Simulation summary

Formula	Symmetry	Case	Functional	Remark	Substitution energy [eV]
Hg5O4Br2	Ibam	In substituting for Hg (site 1 of 3), 1 in 20	HSE06	doubtful: it includes the strain energy of another functional's geometry	-2.46
β-MgMoO4	C2/m	Zn substituting for Mo (site 2 of 2), 1 in 4	HSE06	-	10.71
triclinic LaAu3As2	P-1, triclinic	Lu replacing La, 1 in every 4 substituted	r²SCAN	doubtful: it includes the strain energy of another functional's geometry	1.34
hexagonal Hf3Cu2Zn3	P-62m, hexagonal	Ag replacing Cu, 1 in every 6 substituted	MACE-MPA-0 (machine-learned potential)	doubtful: it relaxed to a cell whose proportions differ from the given one's by over 8%	0.77